crystal; symmetry; system; theory; remark; residual resistivity ρ_↑ of the spin channel parallel to the initial magnetic moments [uOhm cm]; spin-down residual resistivity (spin antiparallel to the initial moments) [uOhm cm]
AlNi3; Pm-3m; Ni randomly substituted for Al, 48% of Al sites or 12.0 defects per 100 total sites, initial magnetic moments parallel, no phonons, isotropic average; PBEsol + Kubo-Greenwood; "spin-orbit coupling, which is left out, would probably raise it; any ferromagnetism of this host is weak, and may not be real"; 48; 66
AlSc; Pm-3m; Sc randomly substituted for Al, 12% of Al sites or 6.1 defects per 100 total sites, initial magnetic moments parallel, no phonons, isotropic average; PBEsol + Kubo-Greenwood; relaxed without spin; 280; 270